DFT-r2SCAN predicts that AcAlPt (P4/nmm) has an E$_{form}$ of -1.0 eV atom⁻¹.

a learned potential, on a structure that the potential relaxed and DFT didn't predicts that B$_{2}$N$_{4}$SiSr (P31c) has a volume after relaxation with a machine-learning interatomic potential instead of DFT of 10.12 Å3/atom, a MLIP formation energy (MLIP-relaxed structure, no DFT relaxation) of -1.274 eV atom⁻¹ and a ΔE$_{MLIP}$ vs. competing phases (MLIP-relaxed, not DFT-relaxed) of 64 meV per atom.

DFT-r2SCAN gives Ba2UO2(PO4)2 (C2/m) a density of 5.19 g/cc, an E$_{compound}$ − E$_{competing}$ phases of 6 meV per atom and a cohesion energy of 6.08 eV atom⁻¹.

r²SCAN+rVV10 predicts that CaLi$_{2}$Se$_{4}$Si (I-42m) has an E$_{form}$ of -1.3 eV atom⁻¹.